| Formula | System | Method | Remark | Average absolute ¹⁷O quadrupole coupling constant C_Q for 32 sites [MHz] | ¹⁷O C_Q magnitude (min of 32 sites) [MHz] | ¹⁷O C_Q magnitude (max of 32 sites) [MHz] | 1σ scatter of absolute ¹⁷O C_Q values over 32 sites [MHz] | Average magnitude of C_Q = e²qQ/h for ¹⁷O over the 3 sites with a bonding environment of 2 Ga and 1 Zn [MHz] | Size of the quadrupole coupling C_Q of ¹⁷O (mean over the 3 sites where it's bonded to 2 In, 1 Ga and 1 Zn) [MHz] |
|---|---|---|---|---|---|---|---|---|---|
| amorphous InGaZnO₄ generated with a cooling rate of 270 K/ps | O atom (of those within 4 Å) whose 1s level changes most at an O vacancy (charge 0) | r2SCAN | such values missed their lab check; a learned potential made the glass; some sites may ionize in a larger cell; some sites aren't minima in HSE06; some sites include a lasting rearrangement of the glass | 3.65 | 1.28 | 5.96 | 1.36 | 4.49 | 2.48 |